Calculated properties

Crystal; System; Theory; Effective CN of O; Average length of bonds to O [angstrom]
P21/c HfO2 with 6.25% of the cations replaced by Sc and 3.12% by W; zero stress, one Hf29Sc2WO64 special quasirandom structure (SQS); r²SCAN+rVV10; 3.4; 2.119
P42/nmc tetragonal ZrO2 containing 6.25% aluminum and 6.25% tantalum on the metal sites; zero stress, one Zr28Al2Ta2O64 special quasirandom structure (SQS); r²SCAN+rVV10; 3.0; 2.095
Ce-doped m-Hf0.5Zr0.5O2 (P21/c), 6.25 cat% Ce; epitaxial constraint: polar phase (001), biaxial strain +3%, orientation of lowest energy for this phase, 1 SQS, Hf15Zr15Ce2O64; r²SCAN+rVV10; 3.4; 2.149